Calculations on the (100) surface of BaZnTiSe4 (P4/nbm) (4.1 Å film) with GGA-PBEsol yield a valence band maximum below the vacuum level of 5.55 eV. With r²SCAN, we obtain for I substituting for S (site 3 of 3) in Cu2SnS3 (Cc, no. 9) (sublattice concentration 1/18) (remark: doubtful: two programs disagree under PBEsol) a total spin magnetic moment of the cell of 0.992 μ_B. Calculations on Mn substituting for Cu in Ni2CuAl3 (P4/mmm, no. 123) (sublattice concentration 1/4) with r²SCAN yield a substitution energy of 0.29 eV. With PET-OMat-S (machine-learned potential), we obtain for CdHg4S2Se3 (I-4m2, no. 119) a lowest ω_opt(Γ) (< 0 if imaginary) of 19.75 cm-1.